Calculated properties

Calculations on Pt substituting for Rh (site 1 of 2) in Ti2CrRh2CoAl2 (space group P-4m2) (1 in 8) with MACE-MPA-0 (machine-learned potential) yield a substitutional energy of -0.13 eV.

Calculations on the InAgCa$_2$ (110) surface (space group Pmma, #51) (9.1-Å-thick slab) with HSE06 yield a calculated energy gap of 0.00 eV.